orthorhombic CuSrBaAs2 (Cmc2_1) ([001]–[010] shear strain: +3%) was studied in PET-MAD-S 1.6 (machine-learned potential) (remark: doubtful: it relaxed to a cell whose proportions differ from the given one's by over 8%), where its lowest zone-center optical phonon frequency (negative if imaginary) equals 53.37 1/cm.